At the r²SCAN level, K2SiTe3 (space group C2/m) shows a net magnetic moment μ of 0.00 μB/atom. According to PBE, ScNiSi3 (space group Cmmm) has a net magnetic moment μ of 0.00 μB/atom. At the r²SCAN level, KNaTa2O6 (space group Fm-3m) shows a net magnetic moment μ of 0.00 μB/atom. At the r2SCAN+rVV10 level, Bi-IV shows a net magnetic moment μ of 0.00 μB/atom. According to PBE, K5AuAs2 (space group P63/mmc) has a net magnetic moment μ of 0.00 μB/atom. According to r²SCAN, Na2ZnSe2 (space group Ibam) has a net magnetic moment μ of 0.00 μB/atom. According to r²SCAN, HfPtSi (space group P-62m) has a net magnetic moment μ of 0.00 μB/atom. According to r²SCAN, KInI2 (space group R-3m) has a net magnetic moment μ of 0.00 μB/atom. According to r²SCAN, La2SbS5Br (space group Pnma) has a net magnetic moment μ of 0.00 μB/atom. At the r²SCAN level, MnIrGe (space group P4/nmm) shows a net magnetic moment μ of 0.00 μB/atom. According to r²SCAN, Cs2PdI5Br (space group Fmm2) has a net magnetic moment μ of 0.00 μB/atom. At the r²SCAN level, Li2GeVO5 (space group P4/nmm) (remark: the magnetic order is undecided) shows a net magnetic moment μ of 0.00 μB/atom.